Simulation summary

formula & space group & system & method & remark & result \\
\hline
4H-SiC & - & Be_C, 4H polytype, charge -1, spin 1/2, on the quasi-cubic site of C, about Cs symmetry, nucleus: C with 4 Si at 1.86 to 1.90 Å, 3.19 Å from the atom with the most spin, mean of 2 alike & HSE06 & - & A_iso(¹³C) 3.20 MHz; dipolar part of the ¹³C hyperfine interaction, (A∥ − A_iso)/2 1.80 MHz; atomic spin population (Voronoi partitioning) 0.013 electrons; s-projected spin magnetization within the atom's PAW sphere 0.001 electrons; p contribution to the site's PAW-sphere spin magnetisation 0.007 electrons \\
C & Fd-3m & Sn_C-V_C complex, charge 0, spin 1, about D3d symmetry, nucleus: C with 4 C at 1.51 to 1.56 Å, 1.51 Å from the atom with the most spin, mean of 12 alike & r²SCAN on HSE06 geometries & in a test radical the isotropic part was over 25% off the all-electron value & A_iso(¹³C) -4.03 MHz; dipolar part of the ¹³C hyperfine interaction, (A∥ − A_iso)/2 0.72 MHz \\